## isolated system of one neutral arsenic atom and one neutral rhodium atom, spin-polarized (unrestricted), lowest state found
scalar-relativistic Hartree-Fock results
remark: unlike r2SCAN's
net unpaired electron count at an internuclear distance of 1 Å: 4
net unpaired electron count at an internuclear distance of 1.3 Å: 2
net unpaired electron count at an internuclear distance of 1.4 Å: 2
net unpaired electron count at an internuclear distance of 1.5 Å: 2
net unpaired electron count at an internuclear distance of 1.6 Å: 2
net unpaired electron count at an internuclear distance of 1.8 Å: 4

## a-HfO$_2$ slab with 6.7 surface OH per nm², reaction PH2(tBu) → PH(tBu)* + H* (PH2(tBu) = (tert-butyl)phosphine), 1.19 nm² supercell
ωB97M-V//r2SCAN+rVV10 results
remark: not checked against measurements; one patch of a glass that a learned potential made
reaction energy from the separated reactants to the adsorbed products: 0.81 eV

## the gas-phase reaction Ge(OiPr)4 + H2O → Ge(OH)(OiPr)3 + iPrOH
PBE0-D3(BJ) results
magnitude of the imaginary vibrational frequency at the first-order saddle point: 867 cm-1
d$_{TS}$(O-H), breaking bond: 1.284 angstrom
d$_{TS}$(Ge-O), breaking bond: 1.942 angstrom
d(O-H) of the forming bond in the transition state: 1.141 angstrom
d(Ge-O) of the forming bond in the transition state: 2.002 angstrom

## reaction Co(iPr-amd)* + H* → Co* + HiPr-amd* on Co/Si-terminated CoSi(100), HiPr-amd: N,N'-diisopropylacetamidine, iPr-amd: N,N'-diisopropylacetamidinate
RPBE//rev-vdW-DF2 results
remark: this method puts whole depositions too far uphill
energy of reaction with all species adsorbed separately: 0.70 eV

## GaAl7N8 (Cm), As on N's site, an ordered alloy, on the 2a site with 3 Al + 1 Ga neighbours at a mean 1.91 Å
r²SCAN results
As–Al nearest-neighbour bond length for charge 0: 2.21 angstrom
off-center displacement of As (charge state 0): 0.04 angstrom

## amorphous SiO$_2$ with Si-bound CH$_3$ groups at an areal density of 4.1 nm⁻², reaction aniline → NHPh* + H* (by N-H scission, opening one of the surface's Si-O bonds), 1.45 nm² supercell
rev-vdW-DF2//r2SCAN+rVV10 results
remark: not checked against measurements; may include the release of crowding strain; one patch of a glass that a learned potential made; the slab may have a lower form
reaction energy from the separated reactants to the adsorbed products: -0.22 eV

## reaction 1/2 [RuCl4]2(g) → Ru(s) + 2 Cl2(g)
ωB97M(2) with measured sublimation enthalpies results
remark: the same calculation in ωB97M-V missed its lab check
reaction enthalpy ΔH at T = 298 K: 1.89 eV

## amorphous TiO2 with 4.1 OH per nm², reaction O-H* + HfCl4 → O-HfCl3* + HCl, 1.46 nm² cell
r2SCAN+rVV10 results
remark: one patch of a glass that a learned potential made
Hf–O bond length of the newly formed bond in the product: 2.12 angstrom

## dissociation of adsorbed SiHOH into SiOH* and H* on Si-terminated Mo$_3$Si(110)
harmonic transition-state theory on RPBE//rev-vdW-DF2 results
log10(k$_f$/s⁻¹) at 200 °C: 9.6
log10(k$_f$/s⁻¹) at 300 °C: 10.3
log10(k$_f$/s⁻¹) at 400 °C: 10.8

## 4H-SiC, Pt on the Si site (PtSi), lowest-energy structure taken separately for each charge
DD-r2SCAN results
remark: not checked against measurements
trace of the relaxation volume tensor for q = -1, E$_F$ at the VBM: 7.9 Å³
relaxation volume of the defect with charge -1, electron chemical potential at the CBM: 7.5 Å³
∂E^f/∂ε$_{biax}$, (001) plane, tensile ε > 0, q = -1, E$_F$ = VBM: -171 meV/%
∂E$_{form}$/∂ε for [100] uniaxial loading with free lateral relaxation, tensile strain positive, charge -1, Fermi energy at the VBM: -68 meV/%

## W (Im-3m), free-standing 1.79 nm thick (110) film, 8 atomic layers, 300 K, current along [1-1-1]
PBEsol on rescaled r2SCAN geometries results
remark: not checked against measurements
Sharvin conductance per unit width: 25.2 G₀/nm
ballistic conductance normalised to cross-sectional area: 1.09 ×10¹⁵ S/m²
ballistic G/A as a fraction of the bulk value: 1.15
(σ/τ)/(σ/τ)_bulk at equal constant τ: 0.939

## isolated system of one neutral zirconium atom and one neutral lead atom, spin-polarized (unrestricted), lowest state found
scalar-relativistic r2SCAN results
remark: spin-contaminated, so the true ground state's may differ
net unpaired electron count at an internuclear distance of 0.5 Å: 2
net unpaired electron count at an internuclear distance of 2.2 Å: 0.00